First-principles data

With MS-PBEl, we obtain for Ba₂PdAuP₂ (P6̄m2, #187) (remark: doubtful: the average over energy may be far from the value at the Fermi level itself, and can even change the other way) a DOS near E_F (about ±0.2 eV) of 0.190 states/eV per atom. Calculations on SrMgInZn (R3m, #160) (on the lattice of SrMgAgZn) with BEEF-vdW yield a DOS near E_F (about ±0.2 eV) of 0.636 states/eV per atom and a mean Fermi speed of 5.071 10⁵ m/s. With SCAN+rVV10, we obtain for Ti₅Zr (P6̄2m, #189) (on the lattice of Ti5Ta) a DOS near E_F (about ±0.2 eV) of 0.996 states/eV per atom. With HSE12s, we obtain for Sc₂Pd₂HgAu (Amm2, #38) a DOS near E_F (about ±0.2 eV) of 0.403 states/eV per atom. Calculations on Zr2Ni2Sn (Cmmm) (-0.75% biaxial strain in the (010) plane) with HSE06 yield a DOS near E_F (about ±0.2 eV) of 0.433 states/eV per atom, a total energy per atom referenced to zero strain of 1.550 meV atom⁻¹ and an average of the two in-plane principal stresses (tension taken as positive) of -1.933 GPa. Calculations on fluorite-type AuIn₂ (-0.5% biaxial strain in the (110) plane) with PBEsol yield a DOS near E_F (about ±0.2 eV) of 0.344 states/eV per atom, a mean Fermi speed of 11.52 10⁵ m/s, a total energy per atom referenced to zero strain of 0.137 meV atom⁻¹ and an average of the two in-plane principal stresses (tension taken as positive) of -0.317 GPa. Calculations on TiTe₂ (R3̄m, #166) with SG4 yield a DOS near E_F (about ±0.2 eV) of 0.506 states/eV per atom and a mean Fermi speed of 4.108 10⁵ m/s. Calculations on HfTe4 (P4/mcc) with BEEF-vdW yield a DOS near E_F (about ±0.2 eV) of 0.225 states/eV per atom. With LDA, we obtain for LaPtNiSi (R3m, #160) (on the lattice of LaPtNiAl) a DOS near E_F (about ±0.2 eV) of 0.498 states/eV per atom and a mean Fermi speed of 5.538 10⁵ m/s. With SCAN+rVV10, we obtain for HfFe₄Au (F4̄3m, #216) a DOS near E_F (about ±0.2 eV) of 0.449 states/eV per atom, a spin polarization ratio near the Fermi energy of -16.80 % and a max. atomic spin moment m_s of 2.507 μ_B. With r2SCAN, we obtain for HfCoNiSi₃ (R3m, #160) (at 8 GPa) a DOS near E_F (about ±0.2 eV) of 0.311 states/eV per atom. With PBEsol, we obtain for Ca₂ZnAl (Cmcm, #63) a DOS near E_F (about ±0.2 eV) of 0.669 states/eV per atom, a Voigt–Reuss–Hill shear modulus of 22.77 GPa, a Young's modulus (Voigt–Reuss–Hill average) of 57.60 GPa, a Poisson's ratio ν_H in the Hill approximation of 0.265, an isotropic aggregate V_P of 4.901 km s⁻¹ and a transverse elastic wave velocity in the polycrystal of 2.772 km s⁻¹. With optB86b-vdW, we obtain for La₂ScSn₂ (Immm, #71) a DOS near E_F (about ±0.2 eV) of 1.018 states/eV per atom. With WC, we obtain for TaVCSi (P3̄m1, #164) a DOS near E_F (about ±0.2 eV) of 0.442 states/eV per atom. With HSE06, we obtain for LaAlGe (P6̄m2, #187) a DOS near E_F (about ±0.2 eV) of 0.158 states/eV per atom. With HSE06, we obtain for FeRhCoSi (F4̄3m, #216) (+1% uniaxial strain along [001]) a DOS near E_F (about ±0.2 eV) of 0.125 states/eV per atom, a spin polarization ratio near the Fermi energy of 93.50 %, a max. atomic spin moment m_s of 3.553 μ_B, a total energy per atom referenced to zero strain of 0.572 meV atom⁻¹ and a uniaxial stress (+ tensile, − compressive) of 1.651 GPa. With AM05, we obtain for Zn₂Sn₂AsBiSb₂ (C2, #5) a DOS near E_F (about ±0.2 eV) of 0.037 states/eV per atom. Calculations on Fe3Rh4Ge (P4/mmm) (at 8 GPa) with TASK yield a DOS near E_F (about ±0.2 eV) of 0.547 states/eV per atom, a spin polarization ratio near the Fermi energy of -62.24 % and a max. atomic spin moment m_s of 3.550 μ_B. With HISS+SOC, we obtain for WTiSi (Pmmn, #59) (on the lattice of WMoSi) a DOS near E_F (about ±0.2 eV) of 0.316 states/eV per atom. With HISS, we obtain for Ca₂Sb (P4/nmm, #129) (on the lattice of Y2Sb) a DOS near E_F (about ±0.2 eV) of 0.802 states/eV per atom. Calculations on SrCu2Al3 (P6/mmm) with PBEsol yield a DOS near E_F (about ±0.2 eV) of 0.314 states/eV per atom, a Voigt–Reuss–Hill shear modulus of 58.53 GPa, a Young's modulus (Voigt–Reuss–Hill average) of 142.2 GPa, a C11 of 146.0 GPa, a C12 of 44.07 GPa and a C13 of 48.82 GPa. With HISS, we obtain for Ba₂MgIn₃ (Cm, #8) (+1.5% biaxial strain in the (001) plane, other dimensions held) a DOS near E_F (about ±0.2 eV) of 0.411 states/eV per atom, a total energy per atom referenced to zero strain of 3.752 meV atom⁻¹ and an average of the two in-plane principal stresses (tension taken as positive) of 1.153 GPa. With PBEsol, we obtain for MgCdInBi (Pmmm, #47) (-0.8% uniaxial strain along [001]) a DOS near E_F (about ±0.2 eV) of 0.418 states/eV per atom, a mean Fermi speed of 9.317 10⁵ m/s, a total energy per atom referenced to zero strain of 0.252 meV atom⁻¹ and a uniaxial stress (+ tensile, − compressive) of -0.354 GPa. Calculations on TiSi₂Se₆ (P3̄1m, #162) with r2SCAN yield a DOS near E_F (about ±0.2 eV) of 0.215 states/eV per atom. Calculations on ScMgLa₂ (Pmm2, #25) with MS0 yield a DOS near E_F (about ±0.2 eV) of 1.356 states/eV per atom and a mean Fermi speed of 2.389 10⁵ m/s. Calculations on WNi4 (I4/m) (+2% uniaxial strain along [100], other dimensions held) with r2SCAN yield a DOS near E_F (about ±0.2 eV) of 0.881 states/eV per atom, a total energy per atom referenced to zero strain of 4.955 meV atom⁻¹ and a uniaxial stress (+ tensile, − compressive) of 6.870 GPa. Calculations on Nb2GaC MAX phase (P63/mmc) (+2.4% biaxial strain in the (10-10) plane, other dimensions held) with PBEsol yield a DOS near E_F (about ±0.2 eV) of 0.455 states/eV per atom, a total energy per atom referenced to zero strain of 21.59 meV atom⁻¹ and an average of the two in-plane principal stresses (tension taken as positive) of 9.527 GPa. With PBEsol, we obtain for Ba₂Y₂LiAg₃ (I4mm, #107) a DOS near E_F (about ±0.2 eV) of 0.886 states/eV per atom. Calculations on SrPtCuZn (R3m, #160) (+2.4% uniaxial strain along [1-100]) with r2SCAN+SOC yield a DOS near E_F (about ±0.2 eV) of 0.375 states/eV per atom and a mean Fermi speed of 6.255 10⁵ m/s. Calculations on CdSe (Fm-3m) (-1.2% biaxial strain in the (110) plane) with PBEsol yield a DOS near E_F (about ±0.2 eV) of 0.297 states/eV per atom, a mean Fermi speed of 4.226 10⁵ m/s, a total energy per atom referenced to zero strain of 2.283 meV atom⁻¹ and an average of the two in-plane principal stresses (tension taken as positive) of -1.429 GPa. With HSE06+D3(BJ), we obtain for Mo2SeTe3 (Pm) a DOS near E_F (about ±0.2 eV) of 0.174 states/eV per atom, a Voigt–Reuss–Hill shear modulus of 33.19 GPa, a Young's modulus (Voigt–Reuss–Hill average) of 82.96 GPa and a Poisson's ratio ν_H in the Hill approximation of 0.250. With SCAN, we obtain for Ti₃Rh₂Pt (P4/mmm, #123) (on the lattice of Sc3Rh2Pt) a DOS near E_F (about ±0.2 eV) of 1.498 states/eV per atom.